Simulation summary

Crystal & Space group & Case & Functional & Remark & Result \\
\hline
MgCp2 adsorbed on Si(100)-(2×1), with one NH2 and one H on each dimer, and every NH2 on the same side of the row & - & not dissociated, surface concentration 0.85E14 cm-2 & HSE06-D3//r2SCAN+rVV10 & not checked against measurements; partly dissociated, with a bond stretched by over 18% & adsorption energy (negative if bound) -1.07 eV \\
amorphous phase of In-Ga-Zn-O with 1:3:6 cation stoichiometry & - & O atom (neighbours Zn at 1.93 Å (which has 3 O), Zn at 1.97 Å (4 O), Zn at 2.02 Å (4 O), Zn at 2.16 Å (4 O); 5.0 Å from the defect) at an O vacancy holding one H (charge 0; as H on metal; the missing O was bonded to 1 Ga and 3 Zn; nearest metals Ga at 1.8 Å, Zn at 2.0 Å, Zn at 2.0 Å, Zn at 2.6 Å and In at 3.3 Å) & HSE06 on r2SCAN geometries & a learned potential made the glass; this form is never the stable one in HSE06 & net s spin on the atom (in its PAW sphere) 0.007 electrons; net p spin on the atom (in its PAW sphere) 0.058 electrons \\
zero-bias MIM junction of FE Hf₀.₅Zr₀.₅O₂(001) (Pca2_1) with Mo(110) on both sides & - & 8 cation planes thick, ordered alloy, bcc Mo strained to fit the film, abrupt single-domain model, polarization counted from cubic fluorite, with Ti in place of all the outermost cations at its top interface, polarized away from the top interface & TASK on r2SCAN+rVV10 geometries & the same calculation in HSE06 missed its lab check & electron barrier (interface that the polarization points away from) 1.59 eV; electron barrier (interface that the polarization points toward) 1.81 eV; hole barrier (interface that the polarization points away from) 3.75 eV; hole barrier (interface that the polarization points toward) 3.53 eV \\
3C-SiC & F-43m & Se on C's site, charge +2, no free-carrier scattering, 1e20 defects/cm³, 300 K, relaxation-time approximation & PBEsol (partly with r2SCAN force constants) + T-matrix and Boltzmann transport & the same calculation in r2SCAN missed its lab check on dopants that give free carriers; the defect's scattering is probably a little low; may not be converged in the phonon mesh & phonon frequency (below which 50% of the heat is carried) 2.2 THz; phonon mean free path (below which 50% of the heat is carried) 1400 nm \\